| formula | system | theory | remark | result |
|---|---|---|---|---|
| fluorinated α-Al2O3(0001), with 15.3 F per nm² | reaction Al(hfac)2* + F* → Al vacancy + AlF(hfac)2(g) at a top Al atom (originally bonded to 3 O and 3 F), 1.37 nm² cell | HSE06-D3(BJ)//r²SCAN+rVV10 | not checked against measurements | desorption energy of the etch product 1.72 eV |
| bulk InAs (F-43m) in which 3.7% of the arsenic sites are occupied by silicon (impurity density 6.6×10²⁰ cm⁻³) | periodically arranged neutral impurities, cell dimensions from r2SCAN+rVV10 for the undoped crystal, no spin-orbit interaction | LAK on r²SCAN geometries | not checked against measurements | Fermi level below the valence band edge (undoped host with as many holes in rigid bands) 0.196 eV; density of states at the Fermi level (undoped host with as many holes in rigid bands) 5.2e+21 per eV per cm³ |